compound & case & functional & remark & result \\
\hline
gaseous La(OEt)3 & name: triethoxolanthanum & r²SCAN-D4//ωB97X-D3(BJ) & not checked against measurements & ionisation energy (vertical) 7.95 eV; adiabatic ionization energy 7.79 eV; vertical EA 0.43 eV; electron affinity (adiabatic) 0.51 eV; E(neutral) − E(anion) at the anion's equilibrium geometry 0.61 eV \\
gaseous NbO(OH)(OiPr)2 & name: hydroxodiisopropoxooxoniobium & r²SCAN-D4//ωB97X-D3(BJ) & not checked against measurements & ionisation energy (vertical) 9.23 eV; adiabatic ionization energy 9.01 eV; electron affinity (adiabatic) -0.04 eV; E(neutral) − E(anion) at the anion's equilibrium geometry 0.91 eV \\
gaseous NbF5(SMe2) & name: (dimethyl sulfide)pentafluoroniobium & ωB97M-V//ωB97X-D3(BJ) & not checked against measurements & ionisation energy (vertical) 10.43 eV; adiabatic ionization energy (cation is a weakly bound complex of fragments) 9.12 eV; vertical EA 0.83 eV; electron affinity (adiabatic) 1.62 eV; E(neutral) − E(anion) at the anion's equilibrium geometry 2.24 eV \\
gaseous SnF4(NH3) & name: amminetetrafluorotin & CCSD(T)//ωB97X-D3(BJ) & not checked against measurements & ionisation energy (vertical) 13.54 eV; adiabatic ionization energy (cation is a weakly bound complex of fragments) 10.71 eV; vertical EA 0.52 eV; electron affinity (adiabatic) 1.34 eV; E(neutral) − E(anion) at the anion's equilibrium geometry 2.99 eV \\
gaseous FeCpMe(CO)2 & name: dicarbonyl(cyclopentadienyl)(methyl)iron & r²SCAN-D4//ωB97X-D3(BJ) & not checked against measurements & ionisation energy (vertical) 7.69 eV; adiabatic ionization energy 7.52 eV; E(neutral) − E(anion) at the anion's equilibrium geometry 0.95 eV \\
gaseous Fe(acac)3 & name: tris(acetylacetonato)iron & r²SCAN-D4//ωB97X-D3(BJ) & not checked against measurements; an electronic state is unsure & ionisation energy (vertical) 7.23 eV \\
gaseous Ge(hmds)2 & name: bis(bis(trimethylsilyl)amido)germanium & PBE0-D3(BJ)//ωB97X-D3(BJ) & not checked against measurements & ionisation energy (vertical) 7.44 eV; adiabatic ionization energy 6.92 eV; vertical EA 0.25 eV; electron affinity (adiabatic) 0.86 eV; E(neutral) − E(anion) at the anion's equilibrium geometry 1.34 eV \\
gaseous Y(OEt)3 & name: triethoxoyttrium & PBE0-D3(BJ)//ωB97X-D3(BJ) & not checked against measurements & ionisation energy (vertical) 8.57 eV; adiabatic ionization energy 8.29 eV; vertical EA 0.34 eV; electron affinity (adiabatic) 0.55 eV; E(neutral) − E(anion) at the anion's equilibrium geometry 0.73 eV \\
gaseous Y(vinyl)3 & name: trivinylyttrium & B2GP-PLYP-D3(BJ)//ωB97X-D3(BJ) & not checked against measurements & ionisation energy (vertical) 8.62 eV; adiabatic ionization energy (rearranged cation) 5.12 eV; electron affinity (adiabatic) 0.36 eV; E(neutral) − E(anion) at the anion's equilibrium geometry 0.77 eV \\
gaseous CrO2(OEt)2 & name: diethoxodioxochromium & PBE0-D3(BJ)//ωB97X-D3(BJ) & not checked against measurements; the double hybrid and the other functionals disagree & ionisation energy (vertical) 10.09 eV; vertical EA 1.79 eV; electron affinity (adiabatic) 2.62 eV; E(neutral) − E(anion) at the anion's equilibrium geometry 3.39 eV \\
gaseous BMe2(tBu) & name: (tert-butyl)dimethylborane & PBE0-D3(BJ)//ωB97X-D3(BJ) & - & ionisation energy (vertical) 9.45 eV; adiabatic ionization energy 8.50 eV \\
gaseous InCl2(NEtMe) & name: dichloro(ethylmethylamido)indium & CCSD(T)//ωB97X-D3(BJ) & not checked against measurements & ionisation energy (vertical) 8.59 eV; vertical EA 0.36 eV; electron affinity (adiabatic) 1.78 eV; E(neutral) − E(anion) at the anion's equilibrium geometry 2.58 eV \\
gaseous RhBr2 & name: rhodium dibromide & r²SCAN-D4//ωB97X-D3(BJ) & not checked against measurements; this method's vertical and adiabatic electronic energies are in an impossible order, so at least one is poor & ionisation energy (vertical) 9.23 eV \\
gaseous Nb(NMe2)2 & name: bis(dimethylamido)niobium & CCSD(T)//ωB97X-D3(BJ) & not checked against measurements & ionisation energy (vertical) 5.92 eV; adiabatic ionization energy 5.59 eV \\
gaseous GeCl3(hfac) & name: trichloro(hexafluoroacetylacetonato)germane & r²SCAN-D4//ωB97X-D3(BJ) & not checked against measurements & ionisation energy (vertical) 10.08 eV; adiabatic ionization energy 9.67 eV; vertical EA 1.82 eV; electron affinity (adiabatic) 3.04 eV; E(neutral) − E(anion) at the anion's equilibrium geometry 3.52 eV \\
gaseous P(SMe)3 & name: tris(methanethiolato)phosphine & r²SCAN-D4//ωB97X-D3(BJ) & not checked against measurements & ionisation energy (vertical) 7.95 eV; adiabatic ionization energy 7.47 eV; electron affinity (adiabatic) 0.32 eV; E(neutral) − E(anion) at the anion's equilibrium geometry 1.62 eV \\